First-principles data

HSE06+SOC predicts that the In$_{0.5625}$Al$_{0.4375}$As$_{0.75}$Sb$_{0.25}$/In$_{0.875}$Al$_{0.125}$As heterojunction on InP(001) has a conduction band offset E$_{c}$(second layer) − E$_{c}$(first layer) of -0.483 eV, a valence band offset E$_{v}$(first layer) − E$_{v}$(second layer) of 0.0968 eV, a calculated energy gap of the first layer of 0.986 eV and a calculated energy gap of the second layer of 0.600 eV.

HSE06+SOC predicts that the In$_{0.375}$Ga$_{0.625}$As$_{0.8125}$Sb$_{0.1875}$/GaAs$_{0.625}$Sb$_{0.375}$ heterojunction on GaAs$_{0.625}$Sb$_{0.375}$(110) has a conduction band offset E$_{c}$(second layer) − E$_{c}$(first layer) of 0.242 eV, a valence band offset E$_{v}$(first layer) − E$_{v}$(second layer) of -0.0581 eV, a calculated energy gap of the first layer of 0.573 eV and a calculated energy gap of the second layer of 0.757 eV.